Formula & Space group & Case & Functional & Result \\
\hline
MoS$_{2}$ & - & atomically thin sheet, uniaxially strained by +3% along a shortest lattice vector & RPBE & harmonic mean of the directional hole effective masses 2.095 m0; strain-induced change in total energy 9.010 meV/atom; uniaxial membrane stress (negative in compression) 3.136 N/m \\
LuFe2 & Fd-3m & - & GGA-PBEsol & computed VBM–CBM gap 0.00 eV \\
InB$_{4}$N$_{3}$As$_{2}$ & #8 & - & r2SCAN+D3(BJ) & average volume per atom 13.9 Å³ per atom \\
Th$_{2}$PdAu$_{3}$ & #187 & - & r2SCAN+rVV10 & density of electronic states g(E) within roughly 0.2 eV on either side of the Fermi level 0.704 states/eV per atom \\
Pt$_{5}$Pd$_{2}$NiSi$_{8}$ & #6 & uniaxial strain ε = -1.2% along [010] & GGA-PBE & density of electronic states g(E) within roughly 0.4 eV on either side of the Fermi level 0.285 states/eV per atom; strain-induced change in total energy 0.939 meV/atom; tension-positive uniaxial stress -1.605 GPa \\
senarmontite (Sb$_{2}$O$_{3}$) & - & - & r2SCAN+D3(BJ) & electron band mass 0.56 m0 \\
AgRu & Pmma & - & GGA-PBEsol & average volume per atom 15.1 Å³ per atom \\
CuPt-ordered GaInAs2 & R3m & - & PBEsol+D3 & average volume per atom 25.5 Å³ per atom \\